Calculated properties

With harmonic transition-state theory on r2SCAN+rVV10//rev-vdW-DF2, we obtain for Mo((CH<sub>3</sub>)<sub>3</sub>CN)2(N(CH<sub>3</sub>)<sub>2</sub>)2* → Mo((CH<sub>3</sub>)<sub>3</sub>CN)2(CH<sub>3</sub>NCH<sub>2</sub>)(N(CH<sub>3</sub>)<sub>2</sub>)* + H* on Mo(321) with 5.4 CH<sub>3</sub>/nm² preadsorbed (supercell area of 1.67 nm²) (remark: the same calculation in rev-vdW-DF2 missed its lab check on clean surfaces' barriers; the barrier may be far too high, as the path may not begin at the reactant's lowest pose; the layer rearranges into a higher form than its reference, and a lower one may exist; the search may have missed a lower arrangement of the layer; may be too fast, as any rise to the separated fragments isn't counted) a log10 of the reactive sticking coefficient at 300 °C, neglecting site blocking by the layer of -1.4. With harmonic transition-state theory on rev-vdW-DF2, we obtain for the reaction Ir(C2H4)2(acac)* → Ir(C2H4)2* + acac* on Ir(211) precovered with 6.6 CH3 per nm² (1.82 nm² cell, acac: acetylacetonate) (remark: this method missed its lab check on clean surfaces' barriers; the barrier may be far too high, as the path may not begin at the reactant's lowest pose; any barrier to entering the layer is left out; DFT didn't follow the whole path; may be too fast, as any rise to the separated fragments isn't counted) a log10 of the reactive sticking coefficient at 300 °C, neglecting site blocking by the layer of -8.7. Calculations on the cleavage of SiH<sub>4</sub>* into SiH<sub>3</sub>* and H* on the (0001) face of ruthenium predosed with 3.1 Me-amd per square nanometre (1.59 nm² cell, Me-amd: N,N'-dimethylacetamidinate) with harmonic transition-state theory on r2SCAN+rVV10//rev-vdW-DF2 (remark: the same calculation in rev-vdW-DF2 missed its lab check on clean surfaces' barriers; any barrier to entering the layer is left out) yield a log10 of the reactive sticking coefficient at 300 °C, neglecting site blocking by the layer of 0.0. Calculations on (CH3)2NNH2(ads) → CH3N(CH2)NH2(ads) + H(ads) on Me-amd-precovered (2.5 nm⁻²) Rh(111) (1.57 nm² cell, Me-amd: N,N'-dimethylacetamidinate) with harmonic transition-state theory on RPBE//rev-vdW-DF2 (remark: any barrier to entering the layer is left out; may be too fast, as any rise to the separated fragments isn't counted) yield a log10 of the reactive sticking coefficient at 300 °C, neglecting site blocking by the layer of -20.5.